Formula  Space group  System  Theory  Remark  Result  lab value
Cd5ZnSSe5  R3  -  r²SCAN  -  hole mass (harmonic mean over directions) 0.305 m_e  -
AsNbO4  I41/a  -  r2SCAN+rVV10  -  electron effective mass 0.74 m_e  -
SrRhGa  P4/nmm  -  OFR2  -  formation energy -0.64 eV/atom  -
Sc2TaNbGe2  P-4m2  -  PBEsol+DMFT  -  largest lasting moment of a d shell in the paramagnet 0.112 μB; largest instantaneous moment of a d shell 1.705 μB; mass enhancement of the quasiparticles 1.019  -
calcium disulphide  Immm  -  LC-ωPBE  -  calculated smallest direct gap 8.287 eV; shear modulus (Hill average) 14.31 GPa; Young's modulus (Hill average) 39.23 GPa; Poisson's ratio (Hill average) 0.370; longitudinal speed of sound in a polycrystal 5.308 km/s; transverse speed of sound in a polycrystal 2.408 km/s  -
ordered Mg0.25Cd0.25Zn0.5Te  I-4  -  rev-vdW-DF2  -  electron effective mass 0.10 m_e  -
ordered HgS0.25Se0.25Te0.5  Amm2  -  r²SCAN  -  formation energy -0.20 eV/atom  -
AgGaGeSe4  I-4  -  PET-OMat-S (machine-learned potential)  -  shear modulus (Hill average) 17.09 GPa; Young's modulus (Hill average) 43.01 GPa; elastic constant C11 43.43 GPa; elastic constant C12 19.04 GPa; elastic constant C13 24.40 GPa; elastic constant C33 45.73 GPa  -
Ru2PtAl3  Cmmm  -  MS-B86bl  -  formation energy -0.95 eV/atom  -
CsKCaH4  I4mm  -  RPA@r2SCAN  doubtful: it includes the strain energy of another functional's geometry  formation energy -0.43 eV/atom  -
NS2O  P-1  at 8 GPa  HSE06+D3(BJ)  -  calculated band gap 2.19 eV  -
Ti2MoAl  P42/mmc  -  GGA-PBEsol  -  bulk modulus 154 GPa  -
Li2SrSe2  P-3m1  -  GGA-PBEsol  -  hole mass (harmonic mean over directions) 0.508 m_e; shear modulus (Hill average) 27.00 GPa; Young's modulus (Hill average) 66.06 GPa; elastic constant C11 72.53 GPa; elastic constant C12 19.70 GPa  -
strontium monoaluminate  Ama2  -  SevenNet-0 (machine-learned potential)  -  lowest optical phonon at the zone centre (negative if imaginary) 29.14 cm⁻¹  -
K2MgCdSb2  P-4m2  -  r²SCAN  doubtful  hole mass (harmonic mean over directions) 0.294 m_e  -
MgTiRhAl  F-43m  -  PET-OMAD-S+D3(BJ) (machine-learned potential)  -  lowest optical phonon at the zone centre (negative if imaginary) 186.7 cm⁻¹  -
K2MgH3F  Immm  -1% biaxial strain in the (001) plane  r²SCAN  -  lattice constant a 3.943 Å; lattice constant b 4.018 Å; lattice constant c 13.52 Å; density 1.931 g/cm³; mean distance to the nearest neighbour 2.214 Å; shortest distance from K to its first shell of neighbours 2.766 Å  -
Mg2ZnO3  P3m1  -  GGA-PBEsol  -  lowest optical phonon at the zone centre (negative if imaginary) 68.48 cm⁻¹; mean lattice thermal conductivity at 300 K 32.18 W/(m K); lattice thermal conductivity across the c axis at 300 K 40.30 W/(m K); lattice thermal conductivity along the c axis at 300 K 15.96 W/(m K); mean lattice thermal conductivity at 300 K with a single isotope of each element 34.59 W/(m K)  -
Rb5NaO2Te  P4/mmm  -  WC  -  electron effective mass 0.35 m_e  -
Cu2CdSnSe3Te  Cm  -  r²SCAN  without LO-TO splitting  highest zone-center phonon 220 cm-1  -
Cu2ZnGeTe3Se  P1  -  r²SCAN  -  highest zone-centre vibration of the computed cell 226.3 cm⁻¹; energy of mixing from Cu2ZnGeTe4 and Cu2ZnGeSe4 in the I-4 structure 11.06 meV/atom  -
In2TeS4  C2/m  -  HSE06+D3  -  calculated band gap 1.73 eV  -
YAl  Cmcm  -  HSE06  doubtful: it relaxed to a cell whose proportions differ from the given one's by over 8%  calculated band gap 0.00 eV  -
thortveitite-type cadmium pyrovanadate  -  -  LDA  doubtful: it includes the strain energy of another functional's geometry  formation energy -2.19 eV/atom  -
scandium orthotantalate  Pnc2  -  r²SCAN  doubtful  hole mass (harmonic mean over directions) 2.707 m_e  -
CrFeCoPb  F-43m  -  r2SCAN+rVV10  -  volume 14.0 Å³/atom  -
scheelite-type BaWO4  I41/a  -3% biaxial strain in the (001) plane  BLYP  -  calculated smallest direct gap 4.956 eV  -
KHBr2  R-3m  -2.4% uniaxial strain along [1-100]  GGA-PBEsol  -  calculated smallest direct gap 4.610 eV  -
Lu2Zr2Ag  I4/mmm  on the lattice of Sc2Zr2Ag  HSE06  -  calculated band gap 0.00 eV  -
TaAu2Al  P63/mmc  -  HSE06  -  formation energy -0.01 eV/atom  -
Zr2TiMoN4  I4/mmm  -  GGA-PBEsol  -  formation energy -1.47 eV/atom  -
Heusler ScCo2Sn  -  at 5 GPa  HISS  -  magnetic moment 0.79 μB/atom  ScCo2Sn (Fm-3m) at ambient pressure: saturation moment per atom 0.255 μB (at 4.2 or 5 K)